1. Rb₄CdP₂ in No. 166, Ge-for-P substitution, 1-in-8 replacement: HSE06 hybrid DFT substitution energy 1.55 eV
2. Ti₄Nb₃VN₈ in No. 8, Mo-for-Ti substitution (site 3 of 4), 1-in-12 replacement: PET-OMat-S (machine-learned potential) substitution energy 3.11 eV
3. Zr₃Pd₄P₄ in No. 71, Te-for-P substitution (8-fold site), 1-in-12 replacement: PET-MAD-S 1.6 (machine-learned potential) substitution energy 1.27 eV
4. NaAgCl₆ in No. 2, S-for-Cl substitution (3-fold site), 1-in-24 replacement: r2SCAN+rVV10 (remark: doubtful: it includes the strain energy of another functional's geometry) substitution energy 2.19 eV
5. LaRu₂Ga₃ in No. 191, Si-for-Ga substitution, 1-in-18 replacement: r2SCAN meta-GGA substitution energy -0.26 eV
6. MgAg2TiS4 in I-4, As substituting for S, 1 in 16: HSE06 hybrid DFT substitution energy 2.56 eV
7. Ti₂IrAl₃ in No. 194, Ru-for-Ir substitution, 1-in-6 replacement: r2SCAN meta-GGA substitution energy 1.00 eV
8. LaSc₃Al₈ in No. 8, Mg-for-Sc substitution (next to 12 Al, 3 La and 1 Sc), 1-in-9 replacement: rev-vdW-DF2 (remark: doubtful: it includes the strain energy of another functional's geometry) substitution energy 1.06 eV
9. zincblende MgSe, Sb-for-Mg substitution, 1-in-27 replacement: r2SCAN meta-GGA substitution energy 4.96 eV
10. BaSn₂F₅I in No. 51, S-for-F substitution (site 3 of 3), 1-in-20 replacement: WC (remark: doubtful: it includes the strain energy of another functional's geometry) substitution energy 5.43 eV
11. Ni₃GeS₄ in No. 121, Sb-for-Ni substitution (site 1 of 2), 1-in-12 replacement: rev-vdW-DF2 (remark: doubtful: it includes the strain energy of another functional's geometry) substitution energy 1.88 eV
12. BeHfSi in No. 194, Ge-for-Si substitution, 1-in-24 replacement: PET-OMAD-S (machine-learned potential) substitution energy 0.35 eV
13. BeZnGe₂As₄ in No. 121, Te-for-As substitution, 1-in-16 replacement: vdW-DF3-opt2 (remark: doubtful: it includes the strain energy of another functional's geometry) substitution energy 0.33 eV
14. β-Ti₃Au, Pb-for-Au substitution, 1-in-8 replacement: r2SCAN+SOC substitution energy 1.05 eV
15. chalcopyrite AgAlSe2 in I-42d, Ge substituting for Se, 1 in 16: MS0 (remark: doubtful: it includes the strain energy of another functional's geometry) substitution energy 2.79 eV
16. Sc2CoAl8 in P4/mmm, Nb substituting for Sc, 1 in 8: DFT (PBEsol) substitution energy 0.73 eV
17. RbTlIn2Cl4 in P2/m, Cs substituting for Rb, 1 in 4: LAK (remark: doubtful: it includes the strain energy of another functional's geometry) substitution energy -0.05 eV
18. AlB₂ in No. 191, P-for-B substitution, 1-in-48 replacement: HSE06 hybrid DFT (remark: doubtful) substitution energy 2.97 eV
19. RuCu4Al10 in I4/mmm, Sn substituting for Al (site 1 of 3), 1 in 20: optB88-vdW (remark: doubtful: it includes the strain energy of another functional's geometry) substitution energy 0.69 eV
20. AgCuSb in No. 129, Pb-for-Sb substitution, 1-in-8 replacement: DFT (PBEsol) substitution energy 0.32 eV
21. In₂Ga₂BAs₅ in No. 119, C-for-B substitution, 1-in-5 replacement: GAM (remark: doubtful: it includes the strain energy of another functional's geometry) substitution energy 2.36 eV
22. Hf₅Si₃ in No. 193, Li-for-Si substitution, 1-in-12 replacement: HSE06 hybrid DFT (remark: doubtful: it includes the strain energy of another functional's geometry) substitution energy 3.36 eV
23. V₃S₄ in No. 176, Bi-for-vanadium substitution, 1-in-12 replacement: PET-MAD-S 1.6 (machine-learned potential) substitution energy 4.88 eV
24. AgAlO₂ in No. 33, Ir-for-Ag substitution, 1-in-8 replacement: AM05 (remark: doubtful: it includes the strain energy of another functional's geometry) substitution energy 2.81 eV